Calculated properties

Task: estimate the r²SCAN+rVV10 result for the reaction Al-N + CH3OH → Al-OCH3 + H-N of one molecule with one Al-N bond in amorphous-phase AlN (at one 1.86 Å bond picked for a low transition state, with the attacked Al bonded to 4 N, and the leaving N to 4 Al at angles of 86°, 107° and 162° to the bond, in the product) (remark: a learned potential made the glass; other bonds change too; the molecule falls apart with no barrier; the attacked bond doesn't fully break).
Answer: internuclear distance r between the attacked aluminum and the leaving nitrogen 2.08 Å, distance from the molecule-derived O to the attacked Al site 2.00 Å, distance of the transferred hydrogen atom from the molecule's oxygen atom 2.43 Å and distance of the transferred hydrogen atom from the leaving nitrogen atom 1.04 Å

Q: What does DD-PBE0 on HSE06 geometries give for a complex of Ga replacing Hf and W replacing Hf in ordered Hf₀.₅Zr₀.₅O₂ in Pc, No. 7 (polar orthorhombic phase, Hf and Zr in alternate (001) planes, charge 0, spin 1/2, about C1 symmetry, nucleus: Ga with 6 O at 1.93 to 2.25 Å, part of the defect, 3.71 Å from the atom with the most spin) (remark: the isotropic part lacks core polarization)?
A: The A_iso(⁶⁹Ga) is -0.74 MHz and the Ga-69 dipolar hyperfine constant A_dip (A∥ = A_iso + 2A_dip) is 0.32 MHz.

Task: estimate the ωB97M-V/SMD//B3LYP-D4 result for Si–Si bond cleavage in the silicon cluster model SiH(OH)₂-SiH₃ by HF and H₃O⁺ in aqueous solution (associative alternative to the most favorable pathway found, 1 M etchant as a preformed complex, 3 added explicit waters) (remark: this method missed its lab check).
Answer: ΔG‡ at 25 °C (maximum rise in G from the reactants or any prior minimum) 98.5 kJ/mol

Task: estimate the rev-vdW-DF2 result for the band of the Ru-F stretch of F bonded to Ru and W (mixed with the skeletal bend at W bonded to five F and three Ru; one mode per cell) at the reacting site after the step WF6 → WF5* + F* on bare (0001)-oriented Ru (computational cell 1.0 nm² in area) (remark: such values missed their lab check in r2SCAN+rVV10; the product may have lower forms).
Answer: harmonic frequency ω 306 cm⁻¹

Q: What does hybrid DFT (HSE06) give for a complex of Mg replacing Hf and W replacing Hf in monoclinic hafnium dioxide (charge -1, spin 1/2, about C1 symmetry, nucleus: W with 7 O at 1.86 to 2.22 Å, part of the defect and with the most spin) (remark: transition-metal guests' couplings missed their lab check; much of the isotropic part may be the PAW potential's error; the PAW potential made test molecules' isotropic parts too large; the orbital term is left out, and may be large; the isotropic part lacks core polarization; in a test radical the isotropic part was over 25% off the all-electron value)?
A: The A_iso(¹⁸³W) is -172 MHz.

Q: What does r²SCAN + T-matrix give for C replacing O in sapphire (aluminium oxide) (charge state -2) (remark: not checked against measurements; the defect's scattering is probably a little low; a charged defect's resonance can depend on the cell's size; the change in the bonds probably reaches beyond the atoms calculated)?
A: The frequency of the lowest phonon-scattering resonance, sharp or broad, determined from scattering phase shifts is 6.4 THz.

Task: estimate the r²SCAN+rVV10 result for initially bare 4H-SiC(11-20), after adsorbing 1.9 Cl per nm² (1.07 nm² cell) (remark: this method missed its lab check on level shifts).
Answer: vacuum-referenced VBM of the slab's upper half -5.89 eV and lowest unoccupied state in the upper half of the slab, referenced to the vacuum level -5.03 eV

Task: estimate the binary-encounter-Bethe (BEB) theory on Hartree-Fock orbitals with an ωB97M-V threshold result for gaseous GaCl(NH2) (name: amidochlorogallium) (remark: this method missed its lab check).
Answer: peak electron-impact total ionization cross section (TICS) 8.62 Å²

Q: What does r²SCAN with HSE06 band edges + a polaron self-interaction correction give for Sc on Si's site in Si2CN4 in Aea2 (remark: this method missed its lab check on levels)?
A: The zero-phonon line for electron capture in charge state 0 is 4.42 eV, the reorganisation energy λ for electron capture by a centre of charge 0 is 0.68 eV, the average phonon energy ⟨ħω⟩ for electron trapping at a defect of charge 0 is 86 meV, the Huang–Rhys factor S (lower bound, electron capture, q = 0) is 7.9, the classical barrier for nonradiative electron capture in the 0 charge state is 5.12 eV and the emission linewidth at room temperature for electron capture by the 0 charge state is 0.59 eV.

Q: What does PBEsol ΔSCF on r²SCAN+rVV10 geometries give for a C atom (in C6H18HfN3; bonded to 3 H and N; one of 6 alike) of the adsorbed product of the step N-H* + Hf(NMe2)4 → N-Hf(NMe2)3* + HNMe2 on β-Si3N4(10-10) with 4.5 NH2 and 4.5 NH per nm² (coverage 0.76 per nm²) (remark: not checked against measurements; the product may have lower forms)?
A: The C 1s binding-energy shift relative to gas-phase Hf(NMe2)4 (C bonded to 3 H and N), averaged over 8 atoms of this kind is -1.47 eV.

Q: What does transition-state theory on rev-vdW-DF2//r²SCAN+rVV10 give for the reaction N-H* + Hf(NMe2)4 → N-Hf(NMe2)3* + HNMe2 (first ligand exchange) on θ-TaN(0001) terminated by a full layer of NH at the sites of the next N layer (slab model with a 0.89 nm² lateral cell) (remark: r2SCAN+rVV10 missed its lab check on barriers; a higher saddle may lie on the way; crowded by its periodic images; its electronic state is in doubt)?
A: The log₁₀ of the first-order rate constant for reaction from the adsorbed state, in s⁻¹, at 100 °C is 4.1, the log₁₀ of the first-order rate constant for reaction from the adsorbed state, in s⁻¹, at 200 °C is 6.0, the log₁₀ of the first-order rate constant for reaction from the adsorbed state, in s⁻¹, at 300 °C is 7.2 and the log₁₀ of the first-order rate constant for reaction from the adsorbed state, in s⁻¹, at 400 °C is 8.1.

Q: What does harmonic transition-state theory on optB88-vdW//rev-vdW-DF2 give for Al(C₂H₅)₃* → Al(C₂H₅)₂* + C₂H₅* on the (001) face of θ-CuAl₂, Al-terminated, with 1.1 hfac nm⁻² preadsorbed (1.83 nm² cell, hfac: hexafluoroacetylacetonate) (remark: the same calculation in rev-vdW-DF2 missed its lab check on clean surfaces' barriers; the surface itself rearranges; may be too fast, as any rise to the separated fragments isn't counted)?
A: The 200 °C forward rate constant, log10(k/s⁻¹) is 9.4, the 300 °C forward rate constant, log10(k/s⁻¹) is 9.9, the 400 °C forward rate constant, log10(k/s⁻¹) is 10.2 and the log10 of the reactive uptake coefficient at 300 °C, excluding site blocking by the layer is 0.0.